Computed values

[DFT (r2SCAN)] Sc₂Fe₃Al (P6₃/mmc): volume = 15.2 Å^3/atom
[r2SCAN0] Ba2O(SO4) (C2/m): volume = 17.5 Å^3/atom
[r2SCAN+rVV10] rock-salt SnSe (Fm-3m): volumetric mass density = 6.13 g cm⁻³, cohesive energy (E_coh) = 3.52 eV atom⁻¹, Fermi-level density of states = 0.013 per eV per atom [measured: SnSe (Pnma): cohesive energy = 619 kJ/mol (heats of formation); SnSe (orthorhombic, Pnma): density = 6.179 g/cm³ (300 K)]
[r2SCAN with the coupling to phonons] Sc₂ZrN₃ (Immm): γ (r2SCAN) = 3.62 mJ/(mol K²)
[DFT (r2SCAN)] Ag₂HgSnTeS₃ (Cm): volume = 26.6 Å^3/atom
[DFT (PBEsol)] Sc₃GeS₂ (Immm): volumetric mass density = 4.15 g cm⁻³, decomposition energy ΔE_d (compound minus competing phases) = 4 meV per atom, Fermi-level density of states = 0.31 per eV per atom
[DFT (r2SCAN)] TcZnSn₄ (I4/mcm), (001) face: γ_surf = 0.96 J m⁻²
[DFT (r2SCAN)] Mn₂VO₅ (C2/c): compression modulus = 117 GPa
[r2SCAN+DMFT at 600 K with a fixed double counting] Co₂B (I4/mcm): visible light transmittance of a 10 nm metal film (DMFT) = 21 %, paramagnetic gap from the DMFT optics calculation = 0.0 eV, ratio of DMFT to DFT optical spectral weight up to 0.5 eV = 88 %, absorption coefficient at a wavelength of 5000 nm from dynamical mean-field theory = 37.3 per μm, DMFT-calculated reflectivity R at λ = 5000 nm = 89 %, solar absorptance α_s of a planar surface (DMFT) = 37.1 % [measured: band gap = 0 eV (a metal, no gap)]
[DFT (r2SCAN)] Ba3Hf2O7 (I4/mmm): E_form = -3.52 eV atom⁻¹
[r2SCAN+rVV10] Rb₂InTe₂ (P2₁/c): net spin moment = 0.00 Bohr magnetons per atom
[DFT (r2SCAN)] Hf₂ZrC₂ (R3̄m): E_form = -0.87 eV atom⁻¹